Crystal & Case & Theory & Remark & Result \\
\hline
SiO2 (amorphous, 4.1 surface OH per nm²) & C atom (in C7H6O; bonded to H and 2 C; one of 5 alike) of reacted benzaldehyde (inserted into a surface Si-O bond), coverage 0.69 × 10¹⁴ cm⁻² & r2SCAN ΔSCF on r2SCAN+rVV10 geometries & its lab check passed, but had no case like this; one small patch, and a learned potential made the glass; the surface is metastable, as it has a lower form; other products may be lower & C 1s XPS peak position on a binding-energy scale zeroed at the adsorbate-free surface's vacuum level and calibrated with one measured line 290.16 eV \\
Ir(111)-(2×2)-O (θ = 1/4, fcc sites) & C atom (bonded to 2 H and 2 C; 2.5 Å above the adsorbate-free surface's top heavy atom) of intact adsorbed Ru(EtCp)2, coverage 0.98 × 10¹⁴ cm⁻² & r2SCAN ΔSCF on r2SCAN+rVV10 geometries & its lab check passed, but had no case like this; partly dissociated, with a bond stretched by over 18%; the hole is probably overscreened in this small cell & binding energy E_b of the carbon 1s level with respect to the Fermi energy after calibration to one experimental line 284.73 eV \\
(-111)-oriented monoclinic HfO2 after surface hydroxylation (2.3 × 10¹⁴ terminal and 2.3 × 10¹⁴ bridging OH groups/cm²) & C atom (in C6H15HfN2; bonded to 3 H and C; C-C 1.53 Å) of the adsorbed product of the step O-Hf(NEtMe)3* → O-Hf(NEtMe)(NMeCHMe)* + HNEtMe (earlier: Hf(NEtMe)4 binds at O-H and loses NEtMe as HNEtMe), coverage 0.76 × 10¹⁴ cm⁻² & PBEsol ΔSCF on r2SCAN+rVV10 geometries & its lab check passed, but had no case like this; the product may have lower forms & C 1s XPS peak position on a binding-energy scale zeroed at the adsorbate-free surface's vacuum level and calibrated with one measured line 290.38 eV \\
bare Co(0001) surface & C atom (bonded to H and 2 C, and to Co of the surface; C-C 1.42 to 1.44 Å, C-surface Co 2.04 Å; one of 3 alike) of intact adsorbed aniline, coverage 1.19 × 10¹⁴ cm⁻² & r2SCAN ΔSCF on r2SCAN+rVV10 geometries & its lab check passed, but had no case like this & binding energy E_b of the carbon 1s level with respect to the Fermi energy after calibration to one experimental line 284.47 eV \\
bare Rh(111) surface & C atom (in C2H5Ga; bonded to 3 H and C) of reacted GaEt3 (split into C2H5Ga (on Rh) and 2 × C2H5 (on Rh)), coverage 1.01 × 10¹⁴ cm⁻² & PBEsol ΔSCF on r2SCAN+rVV10 geometries & its lab check passed, but had no case like this; other products may be lower; the hole is probably overscreened in this small cell; a charge-transfer final state, so the main line may lie higher & binding energy E_b of the carbon 1s level with respect to the Fermi energy after calibration to one experimental line 284.77 eV \\
NiAl(110) (clean surface) & C atom (bonded to 3 H and N; one of 2 alike) of intact adsorbed HNMe2, coverage 1.08 × 10¹⁴ cm⁻² & PBEsol ΔSCF on r2SCAN+rVV10 geometries & its lab check passed, but had no case like this; the hole is probably overscreened in this small cell & binding energy E_b of the carbon 1s level with respect to the Fermi energy after calibration to one experimental line 286.00 eV \\
bare (010) surface of NiSi (space group Pnma, b < a and b < c) & C atom (bonded to O and 2 C, and to Si of the surface) of intact adsorbed hexafluoroacetylacetone (enol), coverage 0.89 × 10¹⁴ cm⁻² & PBEsol ΔSCF on r2SCAN+rVV10 geometries & its lab check passed, but had no case like this; the thin slab distorts; the surface is metastable, as it has a lower form & binding energy E_b of the carbon 1s level with respect to the Fermi energy after calibration to one experimental line 286.58 eV \\
(2×2)-O/Ru(0001) (0.25 ML, hcp hollow) & C atom (in C7H9; bonded to H and 2 C, and to Ru of the surface; C-C 1.46 Å, C-surface Ru 2.15 Å) of the adsorbed product of the step Ru(EtCp)2 → Ru(EtCp)* + EtCp*, coverage 0.99 × 10¹⁴ cm⁻² & r2SCAN ΔSCF on r2SCAN+rVV10 geometries & its lab check passed, but had no case like this; the product may have lower forms & binding energy E_b of the carbon 1s level with respect to the Fermi energy after calibration to one experimental line 283.65 eV \\
bare Cu(111) surface & C atom (bonded to H, 2 C and Co; one of 5 alike) of intact adsorbed CoCp(CO)2, coverage 1.14 × 10¹⁴ cm⁻² & RPBE ΔSCF on r2SCAN+rVV10 geometries & its lab check passed, but had no case like this & binding energy E_b of the carbon 1s level with respect to the Fermi energy after calibration to one experimental line 284.41 eV \\
Si(100)-(2×1), with one Cl on each dimer atom & C atom (in C6H10; bonded to 3 H and C; one of 2 alike) of reacted 3-hexyne (turned into C6H10Cl (with Cl from the slab, on Si)), coverage 0.85 per nm² & HSE06 ΔSCF on r2SCAN+rVV10 geometries & other products may be lower & C 1s XPS peak position on a binding-energy scale zeroed at the adsorbate-free surface's vacuum level and calibrated with one measured line 289.90 eV \\
gaseous diisopropylzinc (Zn(iPr)2) & C atom (bonded to 3 H and C; one of 4 alike), in the isolated-molecule limit & HSE06 ΔSCF on r2SCAN+rVV10 geometries & its lab check passed, but lacked some of these elements & binding energy E_b of the carbon 1s level with respect to the vacuum level on a scale anchored to one measured peak 290.23 eV; XPS chemical shift of C 1s vs. C bonded to 4 H in CH4(g) -0.61 eV \\
bare W(110) & C atom (bonded to H, O and C, and to 2 W of the surface) of intact adsorbed MeCHO, coverage 0.88 per nm² & PBEsol ΔSCF on r2SCAN+rVV10 geometries & its lab check passed, but had no case like this & binding energy E_b of the carbon 1s level with respect to the Fermi energy after calibration to one experimental line 285.85 eV \\
TiN(100) (clean surface) & C atom (bonded to 2 H and 2 C; one of 2 alike) of intact adsorbed 3-hexyne, coverage 0.86 × 10¹⁴ cm⁻² & RPBE ΔSCF on r2SCAN+rVV10 geometries & its lab check passed, but had no case like this; a bond of the surface opens; the hole is probably overscreened in this small cell & binding energy E_b of the carbon 1s level with respect to the Fermi energy after calibration to one experimental line 285.64 eV \\
gaseous cyclopentadiene (CpH) & C atom (bonded to H and 2 C; C-C 1.35 to 1.46 Å; one of 2 alike), in the isolated-molecule limit & PBEsol ΔSCF on r2SCAN+rVV10 geometries & - & binding energy E_b of the carbon 1s level with respect to the vacuum level on a scale anchored to one measured peak 290.41 eV; XPS chemical shift of C 1s vs. C bonded to 4 H in CH4(g) -0.43 eV \\
gaseous (dimethylamino)trimethylsilane (SiMe3(NMe2)) & C atom (bonded to 3 H and N; one of 2 alike), in the isolated-molecule limit & r2SCAN ΔSCF on r2SCAN+rVV10 geometries & - & binding energy E_b of the carbon 1s level with respect to the vacuum level on a scale anchored to one measured peak 291.16 eV; XPS chemical shift of C 1s vs. C bonded to 4 H in CH4(g) 0.32 eV; initial-state component of the C 1s binding energy shift with respect to C coordinated by 4 H atoms in gaseous CH4 1.00 eV; C 1s core-level shift minus its initial-state part, relative to C bonded to 4 H in gas-phase CH4 -0.68 eV \\
AlN(10-10) with one NH2 adsorbed at each top-layer Al site and one H at each top-layer N site & C atom (in C4H10AlO; bonded to 3 H and Al) of the adsorbed product of the step N-H* + AlMe2(OiPr) → N-AlMe(OiPr)* + CH4, coverage 1.08 × 10¹⁴ cm⁻² & r2SCAN ΔSCF on r2SCAN+rVV10 geometries & its lab check passed, but had no case like this; the product may have lower forms & C 1s XPS peak position on a binding-energy scale zeroed at the adsorbate-free surface's vacuum level and calibrated with one measured line 287.86 eV \\
clean bixbyite In2O3(111) surface & C atom (in C5H7O2; bonded to H and 2 C) of reacted acetylacetone (enol) (split into C5H7O2 (on In) and H (on O)), coverage 0.56 × 10¹⁴ cm⁻² & HSE06 ΔSCF on r2SCAN+rVV10 geometries & other products may be lower & C 1s XPS peak position on a binding-energy scale zeroed at the adsorbate-free surface's vacuum level and calibrated with one measured line 289.57 eV \\
clean Si-Co-Si trilayer-terminated CoSi2(111) & C atom (in C2H5; bonded to 2 H and C, and to Si of the surface; one of 2 alike) of reacted AlEt3 (split into C2H5Al (on Co and Si) and 2 × C2H5 (on Si)), coverage 0.91 × 10¹⁴ cm⁻² & RPBE ΔSCF on r2SCAN+rVV10 geometries & its lab check passed, but had no case like this; other products may be lower & binding energy E_b of the carbon 1s level with respect to the Fermi energy after calibration to one experimental line 283.46 eV \\
gaseous tris(tert-butyl)aluminium (Al(tBu)3) & C atom (bonded to 3 H and C; one of 9 alike), in the isolated-molecule limit & r2SCAN ΔSCF on r2SCAN+rVV10 geometries & its lab check passed, but lacked some of these elements & binding energy E_b of the carbon 1s level with respect to the vacuum level on a scale anchored to one measured peak 290.04 eV; XPS chemical shift of C 1s vs. C bonded to 4 H in CH4(g) -0.80 eV; initial-state component of the C 1s binding energy shift with respect to C coordinated by 4 H atoms in gaseous CH4 0.18 eV; C 1s core-level shift minus its initial-state part, relative to C bonded to 4 H in gas-phase CH4 -0.98 eV \\
0.5 ML O(3-fold hollow)/Mo(110)-(2×1) & C atom (bonded to O and Ru, and to 2 Mo of the surface) of intact adsorbed tricarbonyl(2,3-dimethylbutadiene)ruthenium, coverage 0.89 × 10¹⁴ cm⁻² & PBEsol ΔSCF on r2SCAN+rVV10 geometries & its lab check passed, but had no case like this; at best metastable, as a reacted form is lower & binding energy E_b of the carbon 1s level with respect to the Fermi energy after calibration to one experimental line 284.92 eV \\
gaseous ethoxytrimethylsilane (SiMe3(OEt)) & C atom (bonded to 3 H and Si; one of 3 alike), isolated molecule & r2SCAN ΔSCF on r2SCAN+rVV10 geometries & - & binding energy E_b of the carbon 1s level with respect to the vacuum level on a scale anchored to one measured peak 289.78 eV; XPS chemical shift of C 1s vs. C bonded to 4 H in CH4(g) -1.06 eV; initial-state component of the C 1s binding energy shift with respect to C coordinated by 4 H atoms in gaseous CH4 -0.20 eV; C 1s core-level shift minus its initial-state part, relative to C bonded to 4 H in gas-phase CH4 -0.86 eV \\
gaseous 1-isopropylcyclopentadiene (iPrCpH) & C atom (bonded to H and 3 C), in the isolated-molecule limit & PBEsol ΔSCF on r2SCAN+rVV10 geometries & - & binding energy E_b of the carbon 1s level with respect to the vacuum level on a scale anchored to one measured peak 290.77 eV; XPS chemical shift of C 1s vs. C bonded to 4 H in CH4(g) -0.07 eV \\
RuAl(110) (clean surface) & C atom (bonded to 3 H and O; C-O 1.40 Å) of intact adsorbed Ti(OMe)4, coverage 1.00 × 10¹⁴ cm⁻² & RPBE ΔSCF on r2SCAN+rVV10 geometries & its lab check passed, but had no case like this & binding energy E_b of the carbon 1s level with respect to the Fermi energy after calibration to one experimental line 285.79 eV \\
gaseous triethoxyborane (B(OEt)3) & C atom (bonded to 2 H, O and C; one of 3 alike), in the isolated-molecule limit & PBEsol ΔSCF on r2SCAN+rVV10 geometries & - & binding energy E_b of the carbon 1s level with respect to the vacuum level on a scale anchored to one measured peak 292.01 eV; XPS chemical shift of C 1s vs. C bonded to 4 H in CH4(g) 1.17 eV \\
gaseous bis(tert-butylimido)bis(dimethylamido)molybdenum (Mo(NtBu)2(NMe2)2) & C atom (bonded to 3 H and N; one of 4 alike), in the isolated-molecule limit & r2SCAN ΔSCF on r2SCAN+rVV10 geometries & its lab check passed, but lacked some of these elements & binding energy E_b of the carbon 1s level with respect to the vacuum level on a scale anchored to one measured peak 290.76 eV; XPS chemical shift of C 1s vs. C bonded to 4 H in CH4(g) -0.08 eV; initial-state component of the C 1s binding energy shift with respect to C coordinated by 4 H atoms in gaseous CH4 0.95 eV; C 1s core-level shift minus its initial-state part, relative to C bonded to 4 H in gas-phase CH4 -1.03 eV \\
gaseous (2,4-dimethylpentadienyl)(ethylcyclopentadienyl)ruthenium (Ru(EtCp)(dmpd)) & C atom (bonded to H, 2 C and Ru; C-C 1.43 Å, C-Ru 2.22 Å; one of 2 alike), in the isolated-molecule limit & HSE06 ΔSCF on r2SCAN+rVV10 geometries & its lab check passed, but lacked some of these elements & binding energy E_b of the carbon 1s level with respect to the vacuum level on a scale anchored to one measured peak 289.86 eV; XPS chemical shift of C 1s vs. C bonded to 4 H in CH4(g) -0.98 eV \\
4H-SiC(0001), with one OH on each top Si atom & C atom (bonded to 3 H and O; one of 4 alike) of intact adsorbed Hf(OMe)4, coverage 1.02 per nm² & HSE06 ΔSCF on r2SCAN+rVV10 geometries & its lab check passed, but had no case like this; an idealized termination & C 1s XPS peak position on a binding-energy scale zeroed at the adsorbate-free surface's vacuum level and calibrated with one measured line 290.58 eV; carbon 1s core-electron binding energy shift (ΔCEBE) from the same level in the substrate 2.72 eV \\
bare α-Al2O3 (0001) substrate & C atom (bonded to 3 H and Si; C-Si 1.85 Å; one of 2 alike) of intact adsorbed SiMe3(OMe), coverage 0.73 × 10¹⁴ cm⁻² & r2SCAN ΔSCF on r2SCAN+rVV10 geometries & its lab check passed, but had no case like this; at best metastable, as a reacted form is lower & C 1s XPS peak position on a binding-energy scale zeroed at the adsorbate-free surface's vacuum level and calibrated with one measured line 289.51 eV \\
GaAs(110) (clean surface) & C atom (in C2H6Ga; bonded to 3 H and Ga; one of 2 alike) of reacted GaMe3 (split into C2H6Ga (on As) and CH3 (on Ga)), coverage 0.74 × 10¹⁴ cm⁻² & HSE06 ΔSCF on r2SCAN+rVV10 geometries & its lab check passed, but had no case like this; other products may be lower & C 1s XPS peak position on a binding-energy scale zeroed at the adsorbate-free surface's vacuum level and calibrated with one measured line 288.79 eV \\
hydroxylated anatase TiO2(001) surface (4.7 terminal OH/nm²) & C atom (in C9H21O3Ti; bonded to 3 H and C; one of 6 alike) of the adsorbed product of the step O-H* + Ti(OiPr)4 → O-Ti(OiPr)3* + iPrOH, coverage 0.78 × 10¹⁴ cm⁻² & PBEsol ΔSCF on r2SCAN+rVV10 geometries & its lab check passed, but had no case like this; the real surface's full reconstruction is left out; the product may have lower forms & C 1s XPS peak position on a binding-energy scale zeroed at the adsorbate-free surface's vacuum level and calibrated with one measured line 289.74 eV \\
TiN(111)/o-Hf0.5Zr0.5O2/TiN(111) capacitor with 5.6 excess O atoms/nm² & added C atom (bonded to 3 Ti at 2.09 to 2.17 Å and 2 Zr at 2.17 to 2.82 Å; 1.4 Å outside the electrode's outer plane that the polarization points away from) at C on O's site (1.4 Å outside the electrode's outer plane that the polarization points away from) in a stack & PBEsol ΔSCF on r2SCAN geometries & atoms' shifts narrowly missed their lab check; one small model of the interface; the oxide has a head-to-head domain wall; the oxide's binding energies are probably too high & binding energy of the carbon 1s core level from the Fermi energy, calibrated using one experimental line 282.45 eV \\